Computed values

Within r2SCAN meta-GGA, Sc2YAl2N5 (space group No. 160) ((0001)-plane biaxial strain: +3%) is found to have a strain energy of 28.99 meV atom⁻¹ and an average in-plane normal stress (+ tensile, − compressive) of 13.66 GPa.
AgCuAl2O4 (space group No. 187) ((0001)-plane biaxial strain: -2.4%) was studied in LDA+U, where its strain energy equals 14.98 meV atom⁻¹ and its average in-plane normal stress (+ tensile, − compressive) equals -10.38 GPa.
wurtzite MgSe (space group P63mc) (-1.5% biaxial strain in the (10-10) plane) was studied in GGA-PBEsol, where its strain energy equals 2.239 meV atom⁻¹ and its average in-plane normal stress (+ tensile, − compressive) equals -0.909 GPa.
K2AuBr2Cl2 (space group No. 65) ((001)-plane biaxial strain: -1%) was studied in PET-OMAD-S (machine-learned potential), where its strain energy equals 0.639 meV atom⁻¹ and its average in-plane normal stress (+ tensile, − compressive) equals -0.346 GPa.
Within DFT-LDA, Ga2Al3P4As (space group No. 44) (+2.4% equibiaxial strain in (010), other strain components zero) is found to have a strain energy of 14.44 meV atom⁻¹ and an average in-plane normal stress (+ tensile, − compressive) of 4.575 GPa.
Within r2SCAN meta-GGA, ZnIn4N4S (space group No. 160) ((0001)-plane biaxial strain: -2%) is found to have a strain energy of 10.73 meV atom⁻¹ and an average in-plane normal stress (+ tensile, − compressive) of -5.394 GPa.
CdZn2S3 (space group I-4m2) (-1.5% biaxial strain in the (001) plane) was studied in vdW-DF-cx, where its strain energy equals 2.506 meV atom⁻¹ and its average in-plane normal stress (+ tensile, − compressive) equals -1.146 GPa.
Within r2SCAN meta-GGA, MgZnSSe (space group No. 25) ((001)-plane biaxial strain: +1%) is found to have a strain energy of 0.928 meV atom⁻¹ and an average in-plane normal stress (+ tensile, − compressive) of 0.668 GPa.
Within GGA-PBEsol, Mg2STe (space group No. 156) (under uniaxial strain of -1% in the [0001] direction) is found to have a strain energy of 0.391 meV atom⁻¹ and a uniaxial stress (tension positive) of -0.451 GPa.
Within r2SCAN meta-GGA, Cu2GaBS4 (space group I-4) (+1.5% uniaxial strain along [100]) is found to have a strain energy of 1.036 meV atom⁻¹ and a uniaxial stress (tension positive) of 1.371 GPa.
Within PET-MAD-S 1.6+D3(BJ) (machine-learned potential), La3CuSnSe7 (space group No. 173) (-4.5% [11-20] uniaxial strain, lateral dimensions fixed) (remark: doubtful) is found to have a strain energy of 14.59 meV atom⁻¹ and a uniaxial stress (tension positive) of -4.208 GPa.
Within r²SCAN+D3(BJ)-ATM+SOC, YSc3In2N6 (space group No. 156) ((10-10)-plane biaxial strain: +3%) is found to have a strain energy of 27.24 meV atom⁻¹ and an average in-plane normal stress (+ tensile, − compressive) of 11.24 GPa.
Be2Mg2Se3Te (space group No. 160) (under uniaxial strain of -1% in the [1-100] direction) was studied in r2SCAN meta-GGA, where its strain energy equals 0.479 meV atom⁻¹ and its uniaxial stress (tension positive) equals -0.668 GPa.
Within r2SCAN meta-GGA, Fr2AgGaF6 (space group No. 225) ((111)-plane biaxial strain: -1.5%) is found to have a strain energy of 1.917 meV atom⁻¹ and an average in-plane normal stress (+ tensile, − compressive) of -1.175 GPa.
Within PET-OMat-S (machine-learned potential), Cs2Al2P2S (space group No. 12) ((001)-plane biaxial strain: -1%) is found to have a strain energy of 1.328 meV atom⁻¹ and an average in-plane normal stress (+ tensile, − compressive) of -0.723 GPa.
Within r2SCAN meta-GGA, K3VO4 (space group No. 121) ((001)-plane biaxial strain: +1%) is found to have a strain energy of 0.351 meV atom⁻¹ and an average in-plane normal stress (+ tensile, − compressive) of 0.275 GPa.
Within mBEEF, rock salt CdS (space group No. 225) (under uniaxial strain of +3% in the [001] direction) is found to have a strain energy of 3.840 meV atom⁻¹ and a uniaxial stress (tension positive) of 2.151 GPa.
Within mBEEF, In4Al2P3Sb3 (space group P3m1) (+1.6% uniaxial strain along [11-20], other dimensions held) is found to have a strain energy of 1.652 meV atom⁻¹ and a uniaxial stress (tension positive) of 1.408 GPa.
WPd3 (space group I4/mmm) (+2% uniaxial strain along [110], other dimensions held) was studied in EAM (force field), where its strain energy equals 4.420 meV atom⁻¹ and its uniaxial stress (tension positive) equals 4.223 GPa.
SbS2 (space group No. 12) (+1% equibiaxial strain in (001), other strain components zero) was studied in optB86b-vdW, where its strain energy equals 1.278 meV atom⁻¹ and its average in-plane normal stress (+ tensile, − compressive) equals 0.924 GPa.
Within r²SCAN+D3(BJ), MgCd5Te6 (space group No. 21) (under +4.5% shear between [010] and [001]) is found to have a strain energy of 4.262 meV atom⁻¹ and a shearing stress of 0.885 GPa.
Ta2O5 (space group Pmmn) (+0.8% biaxial strain in the (100) plane) was studied in PET-OMAD-S (machine-learned potential) (remark: doubtful), where its strain energy equals 2.192 meV atom⁻¹ and its average in-plane normal stress (+ tensile, − compressive) equals 2.966 GPa.
Ga4PSb3 (space group No. 8) ((001)-plane biaxial strain: -2.4%) was studied in HSE06 hybrid DFT, where its strain energy equals 11.78 meV atom⁻¹ and its average in-plane normal stress (+ tensile, − compressive) equals -3.046 GPa.
Within rVV10, TeSe3O8 (space group No. 40) (under uniaxial strain of -1% in the [010] direction) is found to have a strain energy of 0.130 meV atom⁻¹ and a uniaxial stress (tension positive) of -0.273 GPa.